Compound  System  Theory  Remark  Transition level below conduction band (+1/0) [eV]  Transition level above valence band (+1/0) [eV]
N on O's site in amorphous InGaZnO4 of low density (5.53 g/cm³)  at an O site originally bonded to Ga at 1.87 Å, In at 2.11 Å, In at 2.24 Å, In at 2.42 Å  HSE06 hybrid DFT  a learned potential made the glass; not checked against measurements, and a related check on crystals missed; a single hole may be bound too weakly; one site in one model; includes a lasting rearrangement of the glass  0.16  2.25